Simulation summary

crystal	case	functional	Ge–O_LG distance (LG: leaving group) [Å]
the second intermediate in the aqueous cleavage of the Ge-O bond of GeF3-OSiH3 (a cluster model of SiGe's oxide) by HF with H3O⁺	3 further explicit waters, etchant at 1 mol/L, its parts already together, associative path; at this point: adduct	B3LYP-D4/C-PCM	1.847